Calculated properties

Formula, Case, Method, Remark, Result
an O vacancy near the interface of Al2O3 on Al0.25Ga0.75N(0001), "1.7 Å into the amorphous Al2O3 from interface 2, the N face, (000-1), of Al0.25Ga0.75N against Al2O3, at a site bonded to 3 Al", HISS, one site in one model; the defect moves or rebonds away from this site; a lower structure may be missing; the same calculation in HSE06 missed its lab check, energy of the +2/0 transition level relative to the valence-band edge of Al₀.₂₅Ga₀.₇₅N 2.95 eV
interstitial H near the interface of Si₃N₄ on the polar faces of Al₀.₂₅Ga₀.₇₅N, "3.6 Å into the Al0.25Ga0.75N from interface 1, the metal face, (0001), of Al0.25Ga0.75N against Si3N4, bonded to 1 N at charge +1, bonded to 1 Al + 2 Ga at charge -1", TASK, "one site in one model; a metastable level in HSE06; the H stays a proton, with its electrons on the stack's own atoms; the same calculation in HSE06 missed its lab check", energy of the +1/0 transition level relative to the valence-band edge of Al₀.₂₅Ga₀.₇₅N 3.14 eV